* m-hafnium oxide, As incorporated on the O sublattice (As_O), at the O site with 3 Hf neighbors (average distance 2.08 Å), spin moment 0 μB in the +5 charge state and 1 μB in the +4 charge state, with the +4 charge state in a metastable structure: HSE06 (remark: it has rearranged away from the named sites; one charge is never the lowest (negative U); the host also self-traps holes; such barriers missed their lab check, and real ones can be far lower) classical barrier for hole capture at charge state +4 (configuration-coordinate diagram) 0.05 eV